First-principles data

At the DFT (PBEsol) level, the Co-Pt-Cu compound CoPtCu in P3m1 shows a volume of 12.6 Å³ per atom.

According to DFT (PBE), a 2D form of NiSnO2 (nickel tin oxide) has a conduction band minimum below the vacuum level of 4.01 eV.

At the HSE06 hybrid DFT level, the (001) facet of Na2CuInP2 (sodium copper indium phosphide) in P-4m2 (14.2 Å thick) shows a computed direct band gap of 0.805 eV.

At the PW91 level, ordered Mg0.75Zn0.25O in Pm-3m shows a computed width of the largest electronic gap close to EF of 2.345 eV and a computed energy gap between occupied and unoccupied states of 2.345 eV.

According to PBE+D3(BJ), a neutral Al vacancy (next to 1 Al and 3 Te) in ordered AlTe0.5Se0.5 in R3m (vs. pure elements, 52 atoms/cell) has an E_f of 1.90 eV.

According to DFT (PBEsol), the (001) facet of sodium thallide (NaTl) in Fd-3m (17.3 Å thick) has a WF of 3.01 eV.

At the DFT (PBEsol) level, Li2SnN2 (lithium tin nitride) in P-3m1 shows a computed direct band gap of 2.251 eV.

At the PET-OMat-S (machine-learned potential) level, Al substituting for Si in cobalt disilicide (CoSi2) in I4/mmm (-0.8% (001) epitaxial strain, dopant fraction 1/16) shows an energy of substitution of 0.14 eV.

At the DFT (PBE) level, BeAlGaO4 (beryllium aluminum gallium oxide) in P2_1/m shows a formation enthalpy of -2.46 eV atom⁻¹.

According to BLYP, a neutral O vacancy (next to 1 Cu and 3 In) in CuInAlO4 (copper indium aluminum oxide) in R3m (vs. pure elements, 28 atoms/cell) (remark: doubtful: it includes the strain energy of another functional's geometry) has an E_f of 2.80 eV.

At the vdW-DF-C09 level, AlVSe2Te2 in Pm shows an electronic density of states near the Fermi level (within about 0.2 eV) of 0.515 states/eV per atom, a spin polarization near EF of 35.47 % and a maximum site-projected spin moment of 1.223 Bohr magnetons.

At the PBE+D3(BJ) level, SnPbGe2 in P3m1 (remark: doubtful: it includes the strain energy of another functional's geometry) shows a formation enthalpy of 0.20 eV atom⁻¹.